- Ti2.5Nb2.5Te4 in I4/m, random alloy: r2SCAN mixing energy -2.7 meV/atom, interaction parameter -0.019 eV per shared site, net spin moment 0.00 μB/atom, density 7.28 g/cm³, volume above Vegard's law -7.1 %
- Cu0.375Ag0.625GaS2 in I-42d, random substitutional alloy: r2SCAN mixing energy 12.8 meV/atom, interaction parameter 0.218 eV per shared site, density 4.59 g/cm³, volume above Vegard's law -0.1 %
- Ru0.75Ir0.25O2 in P42/mnm, random substitutional alloy: r2SCAN mixing energy -5.4 meV/atom, interaction parameter -0.086 eV per shared site, density 8.21 g/cm³, volume above Vegard's law -0.1 %
- PtSe0.486S1.514 in P-3m1, random alloy: r2SCAN+rVV10 mixing energy 6.0 meV/atom, interaction parameter 0.049 eV per shared site, density 8.04 g/cm³, volume above Vegard's law 0.8 %
- (Zr0.25Ta0.75)2Si in I4/mcm, random substitutional alloy: r2SCAN mixing energy 27.8 meV/atom, interaction parameter 0.222 eV per shared site, density 11.42 g/cm³, volume above Vegard's law -0.5 %
- Ta0.238Nb0.762Te2 in C2/m, random alloy: r2SCAN+rVV10 mixing energy -0.1 meV/atom, interaction parameter -0.002 eV per shared site, density 7.66 g/cm³, volume above Vegard's law 0.0 %
- CdGe(As0.625P0.375)2 in I-42d, random substitutional alloy: r2SCAN+rVV10 mixing energy 4.1 meV/atom, interaction parameter 0.035 eV per shared site, density 5.25 g/cm³, volume above Vegard's law -0.1 %
- CdGe0.5Si0.5P2 in I-42d, random substitutional alloy: r2SCAN mixing energy 1.2 meV/atom, interaction parameter 0.019 eV per shared site, density 4.27 g/cm³, volume above Vegard's law 0.0 %
- Al1.5Rh0.5O3 in R-3c, random alloy: r2SCAN mixing energy 42.3 meV/atom, interaction parameter 0.564 eV per shared site, density 5.13 g/cm³, volume above Vegard's law 0.7 %
- CuAl0.367Sc0.633O2 in P63/mmc, random substitutional alloy: r2SCAN mixing energy 39.9 meV/atom, interaction parameter 0.688 eV per shared site, density 4.77 g/cm³, volume above Vegard's law 0.1 %
- RhIn0.25Mn0.75 in Pm-3m, random substitutional alloy: r2SCAN mixing energy -10.0 meV/atom, interaction parameter -0.106 eV per shared site, density 9.80 g/cm³, volume above Vegard's law 0.6 %
- BaAl2Ge0.5Si1.5 in I4/mmm, random substitutional alloy: r2SCAN mixing energy -0.1 meV/atom, interaction parameter -0.001 eV per shared site, density 3.85 g/cm³, volume above Vegard's law 0.2 %
- Ti0.25Hf0.75P2 in Pnma, random substitutional alloy: r2SCAN mixing energy 15.5 meV/atom, interaction parameter 0.249 eV per shared site, density 7.23 g/cm³, volume above Vegard's law 0.4 %
- Fe0.25La0.75Pd3 in Pm-3m, random alloy: r2SCAN mixing energy 36.5 meV/atom, interaction parameter 0.779 eV per shared site, net spin moment 0.26 μB/atom, density 10.36 g/cm³, volume above Vegard's law 0.6 %
- ZnSn0.375Ge0.625As2 in I-42d, random substitutional alloy: r2SCAN+rVV10 mixing energy 6.7 meV/atom, interaction parameter 0.114 eV per shared site, density 5.45 g/cm³, volume above Vegard's law 0.1 %
- Al0.5Mn0.5B2 in P6/mmm, random substitutional alloy: r2SCAN mixing energy 35.4 meV/atom, interaction parameter 0.425 eV per shared site, density 4.16 g/cm³, volume above Vegard's law 1.9 %
- GaSb0.378As0.622 in F-43m, random alloy: r2SCAN+rVV10 mixing energy 24.6 meV/atom, interaction parameter 0.209 eV per shared site, density 5.47 g/cm³, volume above Vegard's law 0.0 %
- ZrIr0.25Pd0.75Ge in Pnma, random alloy: r2SCAN mixing energy 9.4 meV/atom, interaction parameter 0.151 eV per shared site, density 9.48 g/cm³, volume above Vegard's law -0.1 %
- Zr0.733Y0.267Si in Cmcm, random substitutional alloy: r2SCAN mixing energy 41.3 meV/atom, interaction parameter 0.423 eV per shared site, density 5.30 g/cm³, volume above Vegard's law -0.4 %
- ZnSn0.875Si0.125As2 in I-42d, random substitutional alloy: r2SCAN+rVV10 mixing energy 5.7 meV/atom, interaction parameter 0.207 eV per shared site, density 5.47 g/cm³, volume above Vegard's law 0.0 %
- Sn0.762Nb0.238Se2 in P-3m1, random alloy: r2SCAN+rVV10 mixing energy 29.4 meV/atom, interaction parameter 0.485 eV per shared site, net spin moment 0.02 μB/atom, density 5.76 g/cm³, volume above Vegard's law 2.9 %
- Al0.75Ir0.25F3 in R-3c, random substitutional alloy: r2SCAN mixing energy 27.1 meV/atom, interaction parameter 0.578 eV per shared site, density 4.75 g/cm³, volume above Vegard's law -1.1 %
- CuGaTeS in I-42d, random substitutional alloy: r2SCAN+rVV10 mixing energy 53.9 meV/atom, interaction parameter 0.431 eV per shared site, density 5.44 g/cm³, volume above Vegard's law 0.0 %
- CuIn0.625Ga0.375Se2 in I-42d, random substitutional alloy: r2SCAN mixing energy 4.7 meV/atom, interaction parameter 0.081 eV per shared site, density 5.64 g/cm³, volume above Vegard's law 0.0 %
- Gd0.875Sc0.125AlO3 in Pnma, random substitutional alloy: r2SCAN mixing energy 13.5 meV/atom, interaction parameter 0.619 eV per shared site, density 7.06 g/cm³, volume above Vegard's law 0.3 %
- Cu2Hg0.75Fe0.25SiS4 in Pmn21, random substitutional alloy: r2SCAN mixing energy 2.8 meV/atom, interaction parameter 0.121 eV per shared site, net spin moment 0.00 μB/atom, density 4.92 g/cm³, volume above Vegard's law 0.0 %
- La0.5Y0.5VO3 in P21/c, random substitutional alloy: r2SCAN+U mixing energy 18.4 meV/atom, interaction parameter 0.368 eV per shared site, net spin moment 0.00 μB/atom, density 6.01 g/cm³, volume above Vegard's law 0.4 %
- GdAl0.25Ga0.75O3 in Pnma, random substitutional alloy: r2SCAN mixing energy 4.6 meV/atom, interaction parameter 0.123 eV per shared site, net spin moment 0.00 μB/atom, density 7.97 g/cm³, volume above Vegard's law 0.1 %
- Fe0.75Mn0.25Pt in P4/mmm, random substitutional alloy: r2SCAN (remark: One of its two starts of the spins gave no result, and may have been far lower, so its energies are only upper limits) mixing energy 40.0 meV/atom, interaction parameter 0.426 eV per shared site, net spin moment 1.90 μB/atom, density 14.66 g/cm³, volume above Vegard's law 0.7 %
- Lu0.625Y0.375VO3 in Pnma, random substitutional alloy: r2SCAN+U mixing energy 1.3 meV/atom, interaction parameter 0.029 eV per shared site, net spin moment 0.40 μB/atom, density 7.25 g/cm³, volume above Vegard's law 0.0 %
- (Ta0.625V0.375)2O5 in C2/c, random substitutional alloy: r2SCAN mixing energy 21.1 meV/atom, interaction parameter 0.316 eV per shared site, density 7.20 g/cm³, volume above Vegard's law 0.5 %
- Ga0.625V0.375N in P63mc, random substitutional alloy: r2SCAN mixing energy 174.2 meV/atom, interaction parameter 1.486 eV per shared site, density 5.48 g/cm³, volume above Vegard's law 5.9 %